Simulation summary

DFT-r2SCAN run on amorphous InGaZnO4 (cooled at 3 K/ps), Zn atom (bonded to 4 O; 3.95 Å from the defect) at an O vacancy holding one H (charge +1; as H on metal; the missing O was bonded to 2 Ga and 2 Zn; nearest metals Zn at 1.6 Å, Zn at 2.2 Å, Ga at 2.3 Å, Ga at 2.6 Å and Ga at 3.5 Å) (remark: not checked against measurements; a learned potential made the glass; without the cell's charged background, about 0.2 eV higher per unit of positive charge; with the core hole its sign may differ) finished: initial-state Zn 1s core-level shift (CLS) from the mean Zn binding energy in the defect-free film = -0.46 eV, initial-state contribution to the Zn 1s binding energy shift, referenced to the same atom with no defect present = -0.16 eV